the L10 CoNi(110) surface (film thickness 8.6 Å) was studied in GGA-PBEsol, where its DOS near EF (about ±0.2 eV) equals 1.329 states/eV per atom, its electron spin polarization in an energy window around EF equals -75.74 % and its highest spin magnetic moment among all atomic sites equals 1.868 μB. the Cu2HfSe2Te(110) surface [C2/m] (film thickness 7.7 Å) was studied in GGA-PBEsol, where its calculated band-gap energy equals 1.1 eV. Within HISS, the Mn_Ti defect (site 1 of 2) in Ti3Pt2PdZn2Al [Amm2] (doped with 16.7% manganese) is found to have an electron spin polarization in an energy window around EF of 20.74 %, a net spin magnetisation per cell of 1.13 μB and a highest spin magnetic moment among all atomic sites of 4.477 μB. Hf substituting for Ti in TiTa4NbC6 [Pmm2] (1 in 4) was studied in r²SCAN, where its length of lattice vector a equals 3.151 Å, its b lattice parameter equals 4.461 Å, its c equals 9.452 Å, its mean dopant-site bond length (CN = 6) equals 2.256 Å and its relative change in volume per atom equals 0.799 %. Within GGA-PBEsol, the neutral Al_i defect in In2GaAl3Sb6 [P-4m2] (calculated in a cell of 24 atoms) (remark: doubtful) is found to have a net spin magnetisation per cell of 0.218 μB and a highest spin magnetic moment among all atomic sites of 0.042 μB. the Ca2Rh6B(111) surface [Fm-3m] (film thickness 18.7 Å) was studied in r2SCAN+rVV10, where its surface energy σ equals 1.9 J/m2. The (001) surface of Sr3Zn3Ga [P-1] (14.6 Å film) was studied in rev-vdW-DF2 (remark: doubtful: it includes the strain energy of another functional's geometry), where its surface energy σ equals 0.8 J/m2. Within HSE12s+SOC, the Ti2RuAu(110) surface [P4/mmm] (film thickness 8.6 Å) is found to have a calculated band-gap energy of 0.0 eV. Within vdW-DF-cx, Sr2Ir2Si [C2/c] (remark: doubtful: it includes the strain energy of another functional's geometry) is found to have a formation energy from the elements of -0.6 eV/atom. A neutral Pt-on-Al antisite (next to 4 Pt and 3 Ru) in Ru3Pt4NiAl4 [Cm] (36-atom cell) was studied in r²SCAN, where its DOS near EF (about ±0.4 eV) equals 0.662 states/eV per atom. Within HSE, the (010) surface of InAlTe3 [P21/c] (12.2 Å film) is found to have a conduction band minimum below the vacuum level of 4.4 eV. Within r²SCAN, the Cs_Rb defect in RbCu2VS4 [Ama2] (site fraction 1/4) is found to have a substitution energy of -0.2 eV. A (0001) film of Fe (about 8 Å thick, with Ni for the outermost Fe) was studied in HSE, where its DOS near EF (about ±0.2 eV) equals 0.392 states/eV per atom, its electron spin polarization in an energy window around EF equals -51.32 % and its highest spin magnetic moment among all atomic sites equals 2.948 μB. The N_S defect (next to 1 Be and 3 Zn) in BeCdZn2S4 [R3m] (site fraction 1/16) was studied in r²SCAN, where its substitution energy equals 2.9 eV. Within HSE, the P_N defect in Sr4In2N [I4_1/amd] (site fraction 1/4) is found to have a DOS near EF (about ±0.4 eV) of 0.383 states/eV per atom. LaInZnTe3 [P2_1/m] was studied in TM (remark: doubtful: it includes the strain energy of another functional's geometry), where its formation energy from the elements equals -0.8 eV/atom. Within vdW-DF-cx, Ca3MgO4 [Cmmm] is found to have a bulk modulus K of 117 GPa. A (10-11) film of MgB2 (about 11 Å thick, with Al for the outermost Mg) was studied in HSE, where its work function equals 4.3 eV. Within GGA-PBEsol, Ti3MnRh2 [P4/mmm] is found to have a DOS near EF (about ±0.4 eV) of 0.781 states/eV per atom. PbFe2SnO6 [Pmn21] was studied in SevenNet-l3i5 (machine-learned potential) (remark: not the ground state), where its lowest optical phonon frequency at Γ (imaginary shown as negative) equals 62.85 cm-1. the VNi2Ge(010) surface [P2_1/m] (film thickness 7.6 Å) was studied in r²SCAN, where its surface energy σ equals 1.9 J/m2. The (001) surface of MoCo8 [I4/mmm] (7.0 Å film) was studied in BEEF-vdW (remark: doubtful), where its total magnetic moment per atom equals 1.1 μB/atom. Within M05, Mo substituting for W (site 1 of 2) in Sr3WO6 [R-3] (1 in 4) is found to have a calculated widest band gap in the vicinity of the Fermi level of 5.118 eV and a calculated gap between the highest occupied and lowest unoccupied levels of 5.118 eV. Within r²SCAN, the FeCo2(110) surface [C2/m] (film thickness 3.4 Å) is found to have a surface energy σ of 2.7 J/m2. A neutral Ag-on-Au antisite in AuAg2Sn [P4/mmm] (32-atom cell) was studied in r²SCAN, where its mean radial shift ⟨Δr⟩ of the defect's first neighbours (negative if inward) equals -0.004 Å and its maximum change in position of a host atom equals 0.040 Å. The neutral B_i defect in Ag5Pb2O6 [P-31m] (calculated in a cell of 26 atoms) was studied in HSE12, where its DOS near EF (about ±0.4 eV) equals 0.041 states/eV per atom. Within rMS-RPBEl, a sheet of InGe6Te8 [R-3] (2 layers) is found to have a work function of 4.9 eV. Within r²SCAN, Zn substituting for In in Zr4InN2 [Cmcm] (1 in 4) is found to have a DOS near EF (about ±0.4 eV) of 0.362 states/eV per atom. Within optPBE-vdW, an atomically thin sheet of NiO2 [P6_3mc] (1-layer slab) is found to have a conduction band minimum below the vacuum level of 7.2 eV. Within r²SCAN, the neutral V_S defect (site 1 of 3) in ordered ZrS1.5Te0.5 [C2/m] (36 atoms per supercell, pure elements as reference) (remark: doubtful: it includes the strain energy of another functional's geometry) is found to have a ΔEf of 3.7 eV. The Hg_Ag defect (8-fold site) in Ag2CuAsO4 [P1] (site fraction 1/10) was studied in AM05 (remark: doubtful: it includes the strain energy of another functional's geometry), where its substitution energy equals -0.4 eV. Within r²SCAN, Ta2Mo3 [P4/mmm] is found to have a V/N of 16 Å³ per atom.